Crystal, Symmetry, Method, Remark, Mixing enthalpy with respect to R-3 ZnTiO3 and R-3 MgTiO3 [meV atom⁻¹]
Ti2ZnMgO6, R3, RPA@r2SCAN, doubtful: it includes the strain energy of another functional's geometry, 0.675